Computed values

1. the aqueous equilibrium [HfCl2(H2O)5]²⁺ + Cl⁻ ⇌ [HfCl3(H2O)4]⁺ + H2O: LC-ωPBE-D3(BJ)/SMD//B3LYP-D4 with no outer waters (remark: the same calculation in ωB97M-V/SMD missed its lab check; the method's mean absolute error on like measurements is 10.4 log units) log10 of the association constant at 25 °C 10.5
2. binding of C3H2O4²⁻ to [Fe(C3H2O4)2(H2O)2]⁻ in water to give [Fe(C3H2O4)3]³⁻ and 2 H2O, ligand, in any protonation state: malonate: PBE0-D3(BJ)/SMD//B3LYP-D4 with 12 explicit outer waters (remark: the same calculation in ωB97M-V/SMD missed its lab check; the method's mean absolute error on like measurements is 3.3 log units) log10 of the association constant at 25 °C 1.0
3. aqueous equilibrium [Ce(H2O)9]⁴⁺ + C5H7O2⁻ ⇌ [Ce(C5H7O2)(H2O)6]³⁺ + 3 H2O, ligand, in any protonation state: acetylacetonate: r2SCAN-D4/SMD//B3LYP-D4 with no outer waters (remark: the same calculation in ωB97M-V/SMD missed its lab check; the method's mean absolute error on like measurements is 10.1 log units) log10 of the association constant at 25 °C 28.8
4. displacement of one H2O from [La(H3SiO4)(H2O)7]²⁺(aq) by H3SiO4⁻(aq) to form [La(H3SiO4)2(H2O)6]⁺(aq), ligand, in any protonation state: silicate: LC-ωPBE-D3(BJ)/SMD//B3LYP-D4 with no outer waters (remark: the same calculation in ωB97M-V/SMD missed its lab check; the method's mean absolute error on like measurements is 10.4 log units) log10 of the association constant at 25 °C 8.5
5. [Fe(C3H4N2)2(H2O)4]³⁺(aq) + C3H4N2(aq) ⇌ [Fe(C3H4N2)3(H2O)3]³⁺(aq) + H2O, ligand, in any protonation state: imidazole: LC-ωPBE-D3(BJ)/SMD//B3LYP-D4 with no outer waters (remark: the same calculation in ωB97M-V/SMD missed its lab check; the method's mean absolute error on like measurements is 10.4 log units) log10 of the association constant at 25 °C 6.7
6. [Co(C2H3N3)(H2O)5]³⁺(aq) + C2H3N3(aq) ⇌ [Co(C2H3N3)2(H2O)4]³⁺(aq) + H2O, ligand, in any protonation state: 1,2,4-triazole: r2SCAN-D4/SMD//B3LYP-D4 with no outer waters (remark: the same calculation in ωB97M-V/SMD missed its lab check; the method's mean absolute error on like measurements is 10.1 log units) log10 of the association constant at 25 °C 8.5
7. [CuBr(H2O)4]⁺(aq) + Br⁻(aq) ⇌ [CuBr2(H2O)3](aq) + H2O: r2SCAN-D4/SMD//B3LYP-D4 with 12 explicit outer waters (remark: the same calculation in ωB97M-V/SMD missed its lab check; the method's mean absolute error on like measurements is 2.9 log units) log10 of the association constant at 25 °C 0.9
8. aqueous-phase ligand exchange [Cr(C6H4O2)(H2O)4]⁺ + C6H4O2²⁻ → [Cr(C6H4O2)2(H2O)2]⁻ + 2 H2O, ligand, in any protonation state: catecholate: PBE0-D3(BJ)/SMD//B3LYP-D4 with no outer waters (remark: the same calculation in ωB97M-V/SMD missed its lab check; the method's mean absolute error on like measurements is 10.0 log units) log10 of the association constant at 25 °C 31.0
9. aqueous-phase ligand exchange [Sc(C6H4O2)(H2O)4]⁺ + C6H4O2²⁻ → [Sc(C6H4O2)2(H2O)2]⁻ + 2 H2O, ligand, in any protonation state: catecholate: PBE0-D3(BJ)/SMD//B3LYP-D4 with 12 explicit outer waters (remark: the same calculation in ωB97M-V/SMD missed its lab check; the method's mean absolute error on like measurements is 3.3 log units) log10 of the association constant at 25 °C 14.8
10. [Pb(C2H4NO2)(H2O)3]⁺(aq) + C2H4NO2⁻(aq) ⇌ [Pb(C2H4NO2)2](aq) + 3 H2O, ligand, in any protonation state: glycinate: ωB97M-V/C-PCM//B3LYP-D4 with no outer waters (remark: the same calculation in ωB97M-V/SMD missed its lab check) log10 of the association constant at 25 °C 12.8
11. aqueous equilibrium [Bi(C2H5NO2)(OH)(H2O)3]²⁺ + C2H4NO2⁻ ⇌ [Bi(C2H4NO2)2(H2O)4]⁺, ligand, in any protonation state: glycinate: r2SCAN-D4/SMD//B3LYP-D4 with 12 explicit outer waters (remark: the same calculation in ωB97M-V/SMD missed its lab check; the method's mean absolute error on like measurements is 2.9 log units) log10 of the association constant at 25 °C 6.5
12. the aqueous equilibrium [CuI(H2O)3] + I⁻ ⇌ [CuI2(H2O)2]⁻ + H2O: ωB97M-V/SMD//B3LYP-D4 with 12 explicit outer waters (remark: this method missed its lab check; the method's mean absolute error on like measurements is 2.5 log units) log10 of the association constant at 25 °C 1.9, standard-state reaction Gibbs free energy (25 °C) -11.1 kJ mol⁻¹
13. aqueous association reaction SnCl(H2O)3⁺ + Cl⁻ = SnCl2(H2O)⁰ + 2 H2O: PBE0-D3(BJ)/SMD//B3LYP-D4 with 12 explicit outer waters (remark: the same calculation in ωB97M-V/SMD missed its lab check; the method's mean absolute error on like measurements is 3.3 log units) log10 of the association constant at 25 °C 2.8
14. displacement of 2 H2O from aqueous [In(C2H8N2)2(H2O)2]³⁺ by one C2H8N2 to form [In(C2H8N2)3]³⁺, ligand, in any protonation state: ethylenediamine: ωB97M-V/SMD//B3LYP-D4 with 12 explicit outer waters (remark: this method missed its lab check; the method's mean absolute error on like measurements is 2.5 log units; a structure keeps a stray imaginary mode) log10 of the association constant at 25 °C 6.0, standard-state reaction Gibbs free energy (25 °C) -34.2 kJ mol⁻¹
15. aqueous association reaction ZnBr(H2O)5⁺ + Br⁻ = ZnBr2(H2O)2⁰ + 3 H2O: DLPNO-CCSD(T)/CBS//B3LYP-D4 plus ωB97M-V/SMD solvation with no outer waters (remark: the same calculation in ωB97M-V/SMD missed its lab check; the method's mean absolute error on like measurements is 9.5 log units) log10 of the association constant at 25 °C 12.7
16. the aqueous equilibrium [Ni(C5H7O2)(H2O)4]⁺ + C5H7O2⁻ ⇌ [Ni(C5H7O2)2(H2O)2] + 2 H2O, ligand, in any protonation state: acetylacetonate: PBE0-D3(BJ)/SMD//B3LYP-D4 with 12 explicit outer waters (remark: the same calculation in ωB97M-V/SMD missed its lab check; the method's mean absolute error on like measurements is 3.3 log units) log10 of the association constant at 25 °C 7.9